Computed values

Crystal  Space group  Case  Method  Result
tetragonal SbOF₃  P4₂/mnm  -  r²SCAN+rVV10  conduction-band effective mass parallel to the ab plane 0.96 mₑ; conduction-band effective mass along c 0.37 mₑ
monoclinic RbK₂PaI₈  P2/m  -  r²SCAN+rVV10  absolute value of the nuclear quadrupole coupling constant of potassium 1.93 MHz; highest NQR transition frequency for K 0.972 MHz
tetragonal BaAg₂Sn₂  I4/mmm  -  r2SCAN  mean atoms-in-molecules (AIM) charge on Ba 1.30 e; mean atoms-in-molecules (AIM) charge on Ag -0.55 e; mean atoms-in-molecules (AIM) charge on Sn -0.10 e
monoclinic NaNpP₂O₇  C2  237Np nuclear gamma resonance (NGR) spectrum  r2SCAN  Np IS vs. NpAl₂ 33 mm/s
Na4(O2)F5  C2/m  -  r2SCAN  O–O nearest-neighbor distance 1.15 angstrom; minimum O–F interatomic distance 2.16 angstrom; minimum Na–F interatomic distance 2.23 angstrom
orthorhombic Sr₃Cu₆Ga₅  Immm  -  r2SCAN  mean atoms-in-molecules (AIM) charge on Sr 1.33 e; mean atoms-in-molecules (AIM) charge on Cu -0.38 e; mean atoms-in-molecules (AIM) charge on Ga -0.34 e
CaThN2  I41/amd  -  r2SCAN  hole eff. mass (ab plane) 0.72 mₑ; hole effective mass along c 4.1 mₑ
Ti4Co2Pt3  P-3m1  -  r2SCAN  CIELAB lightness L* 77; CIELAB a* 1; CIE b* -2; C* (CIELAB color) 2